DFT results

Ba1 Pb3 S3 Se1 (space group I4/mmm, tetragonal) by PBEsol -> volume 28.0 A^3/atom
Au10 Bi1 Zn2 (space group P-1, triclinic) by HSE12s -> electronic DOS in a window of about ±0.4 eV centered on the Fermi energy 0.279 states/eV per atom
Mg4Rh7As6 (space group Im-3m), Zn substituting for Mg, 1 in 8 by MACE-MPA-0 (machine-learned potential) -> energy of substitution 1.15 eV
Ag1 P1 S4 (space group P-1, triclinic), Ge(P) defect, 1 in every 6 substituted by r2SCAN+D3(BJ) -> unit cell dimension a 5.767 angstrom, b lattice parameter 6.917 angstrom, unit-cell parameter c 7.841 angstrom, average nearest-neighbor distance at the 4-coordinate dopant site 2.208 angstrom, volume change per atom -0.032 %
Ge4 Si9 Sn1 (space group R3m, rhombohedral), v(Si)⁰ defect (site 5 of 9), periodic cell with 42 atoms by r2SCAN -> electronic DOS in a window of about ±0.4 eV centered on the Fermi energy 0.134 states/eV per atom
cubic double perovskite Sr2AlNbO6, Ru(Nb) defect, 1 in every 4 substituted by MS-PBEl (remark: doubtful: it includes the strain energy of another functional's geometry) -> energy of substitution 6.83 eV
Fe1 Ni6 Pd1 (space group P-6m2, hexagonal) by HSE06 (remark: doubtful: the run may have ended in a false, metastable or unconverged electronic or spin state) -> electronic DOS in a window of about ±0.4 eV centered on the Fermi energy 0.369 states/eV per atom, spin polarisation in the vicinity of the Fermi level -49.89 %
Mg1 S3 Te2 Zn4 (space group R3m, rhombohedral), (11-20) surface plane, slab thickness = 8.0 Å by HSE06 -> calculated direct gap E_g,dir 2.953 eV